{"compound": "AgCrK4Sb2", "space_group": "Pmma, No. 51", "method": "r2SCAN", "average volume per atom [Å^3/atom]": 35}
{"compound": "Pt3RhHf3", "space_group": "R-3, No. 148", "method": "r2SCAN", "net magnetic moment μ [μB per atom]": 0.0}
{"compound": "MoNaCsO4", "space_group": "P3, No. 143", "method": "r²SCANh", "net magnetic moment μ [μB per atom]": 0.0}
{"compound": "NaTe", "space_group": "I4/mcm, No. 140", "method": "r2SCAN", "average volume per atom [Å^3/atom]": 29}
{"compound": "Ca12Ni2Sb3", "space_group": "I4/mmm", "method": "r2SCAN", "enthalpy of formation [eV atom⁻¹]": -0.5}
{"compound": "ZnFeI2F2", "space_group": "I4122", "method": "r²SCAN+U", "largest altermagnetic splitting between spin-up and spin-down bands [eV]": 0.57, "mean altermagnetic spin-splitting energy ⟨ΔE⟩ [eV]": 0.111, "stabilization energy of the best altermagnetic state over the best non-altermagnetic state [meV per magnetic atom]": 4.0}
{"compound": "FeS", "space_group": "R3m", "method": "r2SCAN", "maximum on-site magnetic moment [Bohr magnetons]": 3.29, "magnetisation μ_0M [T]": 0.00, "magnitude of the spin polarisation P at the Fermi energy [%]": 0.0, "lowest energy among non-FM spin configurations, referenced to FM [meV per magnetic atom]": -153.3, "experiment": "FeS (hexagonal): ordered moment = 4 μB (for Fe, neutron diffraction)"}
{"compound": "Bi4Tl3O12", "space_group": "R3, No. 146", "method": "r2SCAN", "average volume per atom [Å^3/atom]": 15}